monoclinic La3Ge3Br2 [C2/m, no. 12] by DFT-PBE => net magnetic moment 0.00 μB per atom
orthorhombic ZnMnVO4 [Imma, no. 74] by r2SCAN+U => net magnetic moment 0.86 μB per atom
monoclinic stannous oxide [P2_1/c, no. 14] by optB86b-vdW => net magnetic moment 0.00 μB per atom
trigonal Sr2MgBr6 [P-31m, no. 162] by HSE06+D3 => net magnetic moment 0.00 μB per atom